{"compound": "zinc-blende GaP", "space_group": "F-43m", "system": "N on P's site next to interstitial H, charge 0, spin 1/2, about C3v symmetry, nucleus: P with 4 Ga at 2.36 Å, 9.97 Å from the atom with the most spin, mean of 3 alike", "method": "PBEsol on HSE06 geometries", "remark": "the isotropic part lacks core polarization; in a test radical the isotropic part was over 25% off the all-electron value", "isotropic hfcc a(³¹P) [MHz]": 9.46, "anisotropic part of the ³¹P hyperfine tensor, (A∥ − a_iso)/2 [MHz]": 0.22}
{"compound": "zinc-blende indium phosphide", "system": "vacancy–magnesium complex (V_P–Mg_In), charge +1, spin 1/2, about C3v symmetry, nucleus: P with 4 In at 2.52 to 2.59 Å, 2.52 Å from the atom with the most spin, mean of 3 alike", "method": "PBEsol on HSE06 geometries", "remark": "this charge is never the stable one; the isotropic part lacks core polarization; in a test radical the isotropic part was over 25% off the all-electron value", "isotropic hfcc a(³¹P) [MHz]": 10.7, "anisotropic part of the ³¹P hyperfine tensor, (A∥ − a_iso)/2 [MHz]": 9.47}